First-principles data

r2SCAN meta-GGA gives γ-TiAl (space group P4/mmm) (-3% uniaxial strain along [001]) a volume of 15.9 Å³/atom.